First-principles data

formula; space group; system; theory; remark; result
amorphous In-Ga-Zn-O (In:Ga:Zn = 2:1:1); -; "O atom (bonded to 1 In, 1 Ga and 1 Zn; 3.67 Å from the defect) at an O vacancy holding one H (charge +1; as H on metal; the missing O was bonded to 1 In, 1 Ga and 1 Zn; nearest metals Ga at 1.7 Å, Zn at 2.1 Å, In at 2.1 Å, In at 3.6 Å and In at 3.8 Å)"; HSE06 on r2SCAN geometries; "such values missed their lab check; a learned potential made the glass"; quadrupole coupling C_Q of ¹⁷O 4.24 MHz
hafnium silicate (HfSiO₄); No. 141; vacancy on the Si sublattice, net spin 1 μB at charge -3 and 0 μB at charge -4, in a metastable form at charge -3; r2SCAN; "one charge is never the lowest (negative U); an unsure charge correction; from an extrapolated curve; such barriers missed their lab check, and real ones can be far lower"; classical capture barrier from the configuration-coordinate curves (hole capture at charge -4) 0.63 eV